First-principles data

- beta-Ga2O3 in C2/m, monoclinic, Ca_Ga-H_i, charge +1, spin 1/2, on the Ga site with 6 O at a mean 2.00 Å, about C1 symmetry, nucleus: O with 3 Ga at 1.86 to 1.95 Å, 2.77 Å from the atom with the most spin: PBEsol on HSE06 geometries isotropic ¹⁷O hyperfine coupling a -5.03 MHz, axial ¹⁷O hyperfine coupling b (A∥ = a + 2b) -11.1 MHz, quadrupole coupling eQVzz/h of ¹⁷O 5.83 MHz, net spin on the atom (in its Voronoi cell) 0.069 electrons
- monoclinic HfO2 in P21/c, Sn on Hf's site next to Ti on Hf's site, charge +1, spin 1/2, about C1 symmetry, nucleus: O with 3 Hf at 2.15 to 2.24 Å and 1 Ti at 2.24 Å, 2.83 Å from the atom with the most spin: r2SCAN on HSE06 geometries (remark: in a test radical the isotropic part was over 25% off the all-electron value) isotropic ¹⁷O hyperfine coupling a -3.73 MHz, axial ¹⁷O hyperfine coupling b (A∥ = a + 2b) -3.76 MHz
- wurtzite ZnO, Tc on Zn's site, charge +1, spin 2, about Cs symmetry, nucleus: O with 3 Zn at 2.02 to 2.04 Å and 1 Tc at 2.05 Å, 2.05 Å from the atom with the most spin: PBEsol on HSE06 geometries isotropic ¹⁷O hyperfine coupling a -0.62 MHz, axial ¹⁷O hyperfine coupling b (A∥ = a + 2b) 2.22 MHz, quadrupole coupling eQVzz/h of ¹⁷O -1.07 MHz, net spin on the atom (in its Voronoi cell) 0.124 electrons
- HfZrO4 in Pc, C on O's site next to Y on Zr's site, polar orthorhombic phase, Hf and Zr in alternate (001) planes, charge +2, spin 1/2, on the O site with 2 Hf and 2 Zr at a mean 2.19 Å, about C1 symmetry, nucleus: O with 1 Zr at 2.09 Å, 2 Hf at 2.11 to 2.29 Å and 1 Y at 2.35 Å, 2.77 Å from the atom with the most spin: r2SCAN on HSE06 geometries (remark: in a test radical the isotropic part was over 25% off the all-electron value) isotropic ¹⁷O hyperfine coupling a -16.1 MHz, axial ¹⁷O hyperfine coupling b (A∥ = a + 2b) -5.25 MHz
- α-quartz SiO2 in P3221, trigonal, B_Si-Na_i, charge -1, spin 1/2, about C1 symmetry, nucleus: O with 2 Si at 1.61 to 1.71 Å, 1.71 Å from the atom with the most spin: r2SCAN on HSE06 geometries (remark: this charge is never the stable one; in a test radical the isotropic part was over 25% off the all-electron value) isotropic ¹⁷O hyperfine coupling a -123 MHz, axial ¹⁷O hyperfine coupling b (A∥ = a + 2b) -22.7 MHz
- monoclinic ZrO2 in P21/c, Ti on Zr's site next to a vacancy of O, charge -1, spin 1/2, on the O site with 3 Zr at a mean 2.09 Å, about C1 symmetry, nucleus: O with 3 Zr at 2.11 to 2.22 Å and 1 Ti at 2.22 Å, 2.22 Å from the atom with the most spin: DD-PBE0 on HSE06 geometries isotropic ¹⁷O hyperfine coupling a -0.53 MHz, axial ¹⁷O hyperfine coupling b (A∥ = a + 2b) -2.28 MHz, quadrupole coupling eQVzz/h of ¹⁷O -0.64 MHz, net spin on the atom (in its Voronoi cell) 0.020 electrons
- rutile GeO2 in P42/mnm, As on Ge's site next to N on O's site, charge +1, spin 1/2, about Cs symmetry, nucleus: O with 3 Ge at 1.87 to 1.91 Å, 2.69 Å from the atom with the most spin, mean of 2 alike: DD-PBE0 on HSE06 geometries isotropic ¹⁷O hyperfine coupling a -5.28 MHz, axial ¹⁷O hyperfine coupling b (A∥ = a + 2b) -3.45 MHz, quadrupole coupling eQVzz/h of ¹⁷O 7.91 MHz, net spin on the atom (in its Voronoi cell) 0.018 electrons
- α-Al2O3 in R-3c, C on O's site next to Si on Al's site, charge +1, spin 1, about C1 symmetry, nucleus: O with 4 Al at 1.86 to 1.99 Å, 2.68 Å from the atom with the most spin: r2SCAN on HSE06 geometries (remark: in a test radical the isotropic part was over 25% off the all-electron value) isotropic ¹⁷O hyperfine coupling a -13.3 MHz, axial ¹⁷O hyperfine coupling b (A∥ = a + 2b) -3.72 MHz
- HfSiO4 in I41/amd, tetragonal, B_Si-P_Si, charge -1, spin 1/2, about C1 symmetry, nucleus: O with 1 P at 1.68 Å and 2 Hf at 2.11 to 2.18 Å, 1.68 Å from the atom with the most spin: HSE06 (remark: this charge is never the stable one) isotropic ¹⁷O hyperfine coupling a -150 MHz, axial ¹⁷O hyperfine coupling b (A∥ = a + 2b) -27.4 MHz, quadrupole coupling eQVzz/h of ¹⁷O -4.13 MHz, field-gradient asymmetry η 0.57, net spin on the atom (in its Voronoi cell) 0.172 electrons, net s spin on the atom (in its PAW sphere) 0.017 electrons
- bixbyite In2O3, Mg_In-N_O, charge +2, spin 1, on the In site with 6 O at a mean 2.19 Å, about C1 symmetry, nucleus: O with 1 N at 1.26 Å and 1 Mg at 2.16 Å, 1.26 Å from the atom with the most spin: DD-PBE0 on HSE06 geometries isotropic ¹⁷O hyperfine coupling a -24.0 MHz, axial ¹⁷O hyperfine coupling b (A∥ = a + 2b) 25.6 MHz, quadrupole coupling eQVzz/h of ¹⁷O -7.57 MHz, net spin on the atom (in its Voronoi cell) 0.563 electrons
- periclase (MgO), F_O-N_O, charge +1, spin 1/2, about C2 symmetry, nucleus: O with 6 Mg at 2.08 to 2.14 Å, 2.96 Å from the atom with the most spin, mean of 2 alike: r2SCAN on HSE06 geometries (remark: in a test radical the isotropic part was over 25% off the all-electron value) isotropic ¹⁷O hyperfine coupling a -0.80 MHz, axial ¹⁷O hyperfine coupling b (A∥ = a + 2b) -1.83 MHz
- tetragonal SrTiO3, Rh_Ti center, charge 0, spin 1/2, about C1 symmetry, nucleus: O with 1 Rh at 1.94 Å, 1 Ti at 2.01 Å and 2 Sr at 2.64 to 2.66 Å, 1.94 Å from the atom with the most spin: HSE06 (remark: some of the distortion may be the host's own) isotropic ¹⁷O hyperfine coupling a -6.64 MHz, axial ¹⁷O hyperfine coupling b (A∥ = a + 2b) -15.1 MHz, quadrupole coupling eQVzz/h of ¹⁷O -5.51 MHz, field-gradient asymmetry η 0.51, net spin on the atom (in its Voronoi cell) 0.088 electrons, net s spin on the atom (in its PAW sphere) 0.001 electrons
- cubic Y2O3 in Ia-3, cubic, Hf_Y-Zr_Y, charge +1, spin 1/2, on the Y site with 6 O at a mean 2.28 Å and the Y site with 6 O at a mean 2.28 Å, about C1 symmetry, nucleus: O with 1 Zr at 2.26 Å and 3 Y at 2.28 to 2.36 Å, 2.26 Å from the atom with the most spin: DD-PBE0 on HSE06 geometries isotropic ¹⁷O hyperfine coupling a -13.0 MHz, axial ¹⁷O hyperfine coupling b (A∥ = a + 2b) -1.49 MHz, quadrupole coupling eQVzz/h of ¹⁷O -1.63 MHz, net spin on the atom (in its Voronoi cell) 0.013 electrons
- zinc blende InP in F-43m, cubic, O_P-Si_In, charge +1, spin 1/2, about Cs symmetry, nucleus: O with 1 Si at 1.62 Å and 1 In at 2.27 Å, part of the defect, 3.2 Å from the atom with the most spin: HSE06 (remark: this charge is never the stable one) isotropic ¹⁷O hyperfine coupling a -123 MHz, axial ¹⁷O hyperfine coupling b (A∥ = a + 2b) -4.79 MHz, quadrupole coupling eQVzz/h of ¹⁷O -4.85 MHz, field-gradient asymmetry η 0.35, net spin on the atom (in its Voronoi cell) 0.086 electrons, net s spin on the atom (in its PAW sphere) 0.014 electrons
- hexagonal La2O3 in P-3m1, trigonal, Ni_La center, charge 0, spin 3/2, about C3v symmetry, nucleus: O with 1 Ni at 1.94 Å and 3 La at 2.35 Å, 1.94 Å from the atom with the most spin: PBEsol on HSE06 geometries isotropic ¹⁷O hyperfine coupling a -14.8 MHz, axial ¹⁷O hyperfine coupling b (A∥ = a + 2b) -9.18 MHz, quadrupole coupling eQVzz/h of ¹⁷O -4.70 MHz, net spin on the atom (in its Voronoi cell) 0.198 electrons
- zircon (ZrSiO4), La_Zr center, charge +1, spin 1, about C1 symmetry, nucleus: O with 1 Si at 1.65 Å and 1 Zr at 2.11 Å, with the most spin: DD-PBE0 on HSE06 geometries (remark: the defect's images may have set the spin's place) isotropic ¹⁷O hyperfine coupling a -29.0 MHz, axial ¹⁷O hyperfine coupling b (A∥ = a + 2b) -45.5 MHz, quadrupole coupling eQVzz/h of ¹⁷O -9.27 MHz, net spin on the atom (in its Voronoi cell) 0.558 electrons